We ran DFT-LDA on C5H3I2N [Fmm2] and found that its Voigt–Reuss–Hill shear modulus is 6.07 GPa, its Young's modulus (Voigt–Reuss–Hill average) is 16.23 GPa and its Hill-averaged Poisson ratio is 0.337.
We ran PET-OMat-S+D3(BJ) (machine-learned potential) on MgCdZn2Se2S2 [Cm] and found that its Voigt–Reuss–Hill shear modulus is 20.71 GPa, its Young's modulus (Voigt–Reuss–Hill average) is 55.65 GPa, its Hill-averaged Poisson ratio is 0.344, its longitudinal acoustic velocity (polycrystalline average) is 4.451 km/s, its transverse elastic wave velocity in the polycrystal is 2.172 km/s and its Debye temperature from elastic constants is 254.9 K.
We ran MACE-MPA-0 (machine-learned potential) on CoPd5C2 (cobalt palladium carbide) [C2] and found that its Voigt–Reuss–Hill shear modulus is 33.74 GPa, its Young's modulus (Voigt–Reuss–Hill average) is 93.71 GPa, its Hill-averaged Poisson ratio is 0.389, its longitudinal acoustic velocity (polycrystalline average) is 4.334 km/s, its transverse elastic wave velocity in the polycrystal is 1.849 km/s and its Debye temperature from elastic constants is 265.1 K.
We ran r2SCAN meta-GGA on copper selenophosphate (Cu3PSe4) [Pmn2_1] and found that its Voigt–Reuss–Hill shear modulus is 31.41 GPa, its Young's modulus (Voigt–Reuss–Hill average) is 82.23 GPa, its Hill-averaged Poisson ratio is 0.309, its longitudinal acoustic velocity (polycrystalline average) is 4.558 km/s and its transverse elastic wave velocity in the polycrystal is 2.396 km/s.
We ran MACE-MPA-0 (machine-learned potential) on HfTiFe3P2 [R3m] and found that its Voigt–Reuss–Hill shear modulus is 84.22 GPa, its Young's modulus (Voigt–Reuss–Hill average) is 223.6 GPa, its C11 is 367.2 GPa, its C12 is 192.0 GPa, its C13 is 159.4 GPa and its C33 is 247.4 GPa.
We ran PET-OMat-S (machine-learned potential) on Y2TiNb3Ge4 (yttrium titanium niobium germanide) [C222] and found that its Voigt–Reuss–Hill shear modulus is 46.22 GPa, its Young's modulus (Voigt–Reuss–Hill average) is 122.4 GPa, its Hill-averaged Poisson ratio is 0.324, its longitudinal acoustic velocity (polycrystalline average) is 5.134 km/s, its transverse elastic wave velocity in the polycrystal is 2.622 km/s and its Debye temperature from elastic constants is 324.2 K.
When intermetallic PdCo2Sn4 [R-3m] is calculated with PET-OMat-S (machine-learned potential), the Voigt–Reuss–Hill shear modulus is 40.74 GPa, the Young's modulus (Voigt–Reuss–Hill average) is 107.8 GPa, the C11 is 141.2 GPa, the C12 is 89.49 GPa, the C13 is 73.35 GPa and the C33 is 158.7 GPa.
When intermetallic V2Co [P-3m1] is calculated with PET-OMat-S (machine-learned potential), the Voigt–Reuss–Hill shear modulus is 67.18 GPa, the Young's modulus (Voigt–Reuss–Hill average) is 178.9 GPa, the C11 is 270.8 GPa, the C12 is 140.3 GPa, the C13 is 118.9 GPa and the C33 is 291.4 GPa.
When Cs4SrCaMg2Bi4 [P1] is calculated with SevenNet-0 (machine-learned potential) (remark: doubtful: it relaxed to a cell whose proportions differ from the given one's by over 8%), the Voigt–Reuss–Hill shear modulus is 7.59 GPa, the Young's modulus (Voigt–Reuss–Hill average) is 19.42 GPa, the maximum zone-centre phonon frequency ω_max of the modelled cell is 182.1 cm-1, the relative energy E_rel (reference: I-42m ordering) is -4.221 meV atom⁻¹, the Hill-averaged Poisson ratio is 0.280 and the longitudinal acoustic velocity (polycrystalline average) is 2.272 km/s.
We ran PET-OMat-S (machine-learned potential) on intermetallic ScPdNiGa [P6_3mc] and found that its Voigt–Reuss–Hill shear modulus is 40.63 GPa, its Young's modulus (Voigt–Reuss–Hill average) is 109.2 GPa, its C11 is 185.6 GPa, its C12 is 97.93 GPa, its C13 is 80.27 GPa and its C33 is 167.8 GPa.
When intermetallic Mn2CoFe3 [Cmmm] is calculated with MEAM (force field), the Voigt–Reuss–Hill shear modulus is 42.77 GPa, the Young's modulus (Voigt–Reuss–Hill average) is 118.6 GPa, the Hill-averaged Poisson ratio is 0.386, the longitudinal acoustic velocity (polycrystalline average) is 5.407 km/s, the transverse elastic wave velocity in the polycrystal is 2.328 km/s and the Debye temperature from elastic constants is 344.0 K.
When intermetallic FeMn4Ni4 [I4/mmm] is calculated with PET-OMat-S (machine-learned potential) (remark: not the ground state), the Voigt–Reuss–Hill shear modulus is 101.6 GPa, the Young's modulus (Voigt–Reuss–Hill average) is 234.0 GPa, the C11 is 270.8 GPa, the C12 is -32.81 GPa, the C13 is 83.79 GPa and the C33 is 205.0 GPa.